1. HZO in Pmn21: HSEsol calculated bandgap 4.56 eV
2. HgMg2Se5Zn2 in R3m: r²SCAN CBM effective mass 0.13 m_e
3. SrCaZn2Cl8 in I-4: SOGGA CBM effective mass 0.40 m_e
4. SScTi in P4/nmm: HISS calculated bandgap 0.00 eV
5. BaAgZn2 in Fm-3m: r²SCAN density of electronic states g(E) within roughly 0.2 eV on either side of the Fermi level 0.844 states/eV per atom, Fermi velocity averaged over the Fermi surface 4.381 10⁵ m/s, Drude plasma energy ħω_p averaged over directions 4.645 eV, orientationally averaged ρλ figure of merit 10.95 10⁻¹⁶ Ω m²
6. Al2Mg2S2Se3 in P-3m1, uniaxial strain ∥ [1-100]: -4.5%: r²SCAN0 calculated direct band gap 3.431 eV
7. Zn4Sb2IBr in I-4, on the lattice of Zn4As2IBr: M06-SX calculated bandgap 2.20 eV
8. HfSe3TeZr in P3m1: HSE06+D3(BJ) (remark: without LO-TO splitting) maximum zone-center phonon frequency (no LO-TO splitting) 269 cm^-1